Simulation summary

amorphous phase of Hf2Si2O5N2, one N2 molecule, lowest-energy interstitial site of one cell, centre 2.57 Å from the nearest pristine host atom, shortest contact with the host N···O 2.50 Å, static configuration by r²SCAN+rVV10 (remark: a learned potential made the glass) -> atoms-in-molecules (AIM) net molecular charge -0.11 e, molecular bond distance d_mol 1.114 Å, greatest distance moved by any atom of the glass 0.19 Å, strain energy stored in the glass 0.24 eV
OH-containing amorphous SiO2 (OH/Si molar ratio 1/6, cell composition Si36O75H6), one NO molecule, at one cell's bottleneck, in a ring of 6 Si and 6 O atoms, centred 1.96 Å from the nearest atom of the undisturbed glass, closest contact N to O 2.40 Å, at the transition state by r²SCAN+rVV10 (remark: the glass is a bond-switching model; the search can miss sites where the gas takes an electron or reacts) -> atoms-in-molecules (AIM) net molecular charge -0.07 e, spin moment on the molecule normalized to the free-molecule value 0.96, molecular bond distance d_mol 1.169 Å, greatest distance moved by any atom of the glass 0.61 Å, strain energy stored in the glass 0.36 eV